Computed values

According to B2GP-PLYP-D3(BJ)//ωB97X-D3(BJ), the gas-phase dissociative ionization e⁻ + ZrCp(NMe2)3 → ZrCp(NMe2)2⁺ + NMe2 + 2 e⁻ (remark: not checked against measurements) has a 0 K thermochemical threshold energy of 8.81 eV.

According to r2SCAN-D4//ωB97X-D3(BJ), the gas-phase ion-pair formation e⁻ + TeHMe → TeH⁻ + CH3⁺ + e⁻ (remark: not checked against measurements) has a 0 K thermochemical threshold energy of 10.19 eV.

According to r2SCAN-D4//ωB97X-D3(BJ), the gas-phase dissociative ionization e⁻ + MoCpCl(CO)2 → MoCl(CO)2⁺ + Cp + 2 e⁻ (remark: not checked against measurements; a ground state's spin is unsure) has a 0 K thermochemical threshold energy of 11.79 eV.

According to ωB97M-V//ωB97X-D3(BJ), the dissociative attachment process e + TaCl3Br2 → Br⁻ + TaCl3Br in the gas phase (remark: not checked against measurements) has a 0 K thermochemical threshold energy of -0.51 eV.

According to B2GP-PLYP-D3(BJ)//ωB97X-D3(BJ), the gas-phase ion-pair formation e⁻ + SbH2(SH) → SbH2⁺ + SH⁻ + e⁻ (remark: not checked against measurements) has a 0 K thermochemical threshold energy of 8.90 eV.

According to B2GP-PLYP-D3(BJ)//ωB97X-D3(BJ), the gas-phase dissociative electron attachment e⁻ + InMe2(iBu) → InMe2 + iBu⁻ (remark: not checked against measurements) has a 0 K thermochemical threshold energy of 2.57 eV.

According to CCSD(T)//ωB97X-D3(BJ), the gas-phase dissociative ionization e⁻ + TiEtCl → TiEt + Cl⁺ + 2 e⁻ (remark: not checked against measurements) has a 0 K thermochemical threshold energy of 18.07 eV.

According to B2GP-PLYP-D3(BJ)//ωB97X-D3(BJ), dissociative electron ionisation of an isolated CF3OCH3 molecule into CF3⁺, neutral OCH3 and 2 outgoing electrons (parent molecule: methyl trifluoromethyl ether) (remark: this method's mean absolute error is over its lab check's limit) has a 0 K thermochemical threshold energy of 13.43 eV.

At the B2GP-PLYP-D3(BJ)//ωB97X-D3(BJ) level, the dissociative attachment process e + NbOBr2 → O⁻ + NbBr2 in the gas phase (remark: not checked against measurements) shows a 0 K thermochemical threshold energy of 6.17 eV.

According to PBE0-D3(BJ)//ωB97X-D3(BJ), the gas-phase dissociative electron attachment e⁻ + InEtCl2 → InCl2⁻ + C2H5 (remark: not checked against measurements) has a 0 K thermochemical threshold energy of -0.85 eV.

At the PBE0-D3(BJ)//ωB97X-D3(BJ) level, the gas-phase ion-pair formation e⁻ + WCpH2 → WH2⁺ (rearranged) + Cp⁻ + e⁻ (remark: not checked against measurements; a ground state's spin is unsure) shows a 0 K thermochemical threshold energy of 10.77 eV.

At the PBE0-D3(BJ)//ωB97X-D3(BJ) level, the gas-phase dissociative ionization e⁻ + NbCl5(PH3) → NbCl4(PH3)⁺ + Cl + 2 e⁻ (remark: not checked against measurements) shows a 0 K thermochemical threshold energy of 10.31 eV.

At the r2SCAN-D4//ωB97X-D3(BJ) level, the gas-phase dissociative ionization e⁻ + TaCl4(dmp) → TaCl3(dmp)⁺ + Cl + 2 e⁻ (dmp: 3-dimethylaminopropyl) (remark: not checked against measurements) shows a 0 K thermochemical threshold energy of 9.84 eV.

According to r2SCAN-D4//ωB97X-D3(BJ), the gas-phase dissociative ionization e⁻ + InMe2(OCH2CF3) → InMe2 + OCH2CF3⁺ (rearranged) + 2 e⁻ (remark: not checked against measurements) has a 0 K thermochemical threshold energy of 11.45 eV.

At the B2GP-PLYP-D3(BJ)//ωB97X-D3(BJ) level, the gas-phase dissociative ionization e⁻ + HfCl → Hf + Cl⁺ + 2 e⁻ (remark: not checked against measurements; spin-contaminated; an atom's spin-orbit lowering may be too small) shows a 0 K thermochemical threshold energy of 17.97 eV.

According to r2SCAN-D4//ωB97X-D3(BJ), the gas-phase dissociative ionization e⁻ + ReO3Me → ReO2Me + O⁺ + 2 e⁻ (remark: not checked against measurements) has a 0 K thermochemical threshold energy of 20.62 eV.

At the PBE0-D3(BJ)//ωB97X-D3(BJ) level, electron-impact ion-pair formation of Br⁺ and Cl⁻ from gas-phase BrCl (remark: not checked against measurements) shows a 0 K thermochemical threshold energy of 10.47 eV.

At the B2GP-PLYP-D3(BJ)//ωB97X-D3(BJ) level, dissociative electron capture by gaseous SiHBr2I to give SiHBrI⁻ and atomic bromine (remark: not checked against measurements) shows a 0 K thermochemical threshold energy of 1.17 eV.

At the r2SCAN-D4//ωB97X-D3(BJ) level, the ionizing collision of an electron with a free TiCl3 molecule producing TiCl2 + Cl⁺ + 2e (remark: not checked against measurements) shows a 0 K thermochemical threshold energy of 17.72 eV.

According to PBE0-D3(BJ)//ωB97X-D3(BJ), the gas-phase ion-pair formation e⁻ + MgH(NHMe) → MgH⁻ + NHMe⁺ (rearranged) + e⁻ (remark: not checked against measurements) has a 0 K thermochemical threshold energy of 8.29 eV.

At the ωB97M-V//ωB97X-D3(BJ) level, the gas-phase dissociative ionization e⁻ + AlMe3(NCMe) → AlMe2(NCMe)⁺ + CH3 + 2 e⁻ (NCMe: acetonitrile) (remark: not checked against measurements) shows a 0 K thermochemical threshold energy of 8.16 eV.

According to PBE0-D3(BJ)//ωB97X-D3(BJ), the reaction InCl(PH3)(g) + e⁻ → In(PH3)⁺(g) + Cl⁻(g) + e⁻ (remark: not checked against measurements) has a 0 K thermochemical threshold energy of 6.12 eV.

According to PBE0-D3(BJ)//ωB97X-D3(BJ), the gas-phase dissociative electron attachment e⁻ + ZnPh2 → ZnPh⁻ + Ph (remark: not checked against measurements) has a 0 K thermochemical threshold energy of 2.32 eV.

At the B2GP-PLYP-D3(BJ)//ωB97X-D3(BJ) level, dissociative electron ionisation of an isolated SnCl2(OH) molecule into SnCl2⁺, neutral OH and 2 outgoing electrons (remark: not checked against measurements) shows a 0 K thermochemical threshold energy of 11.74 eV.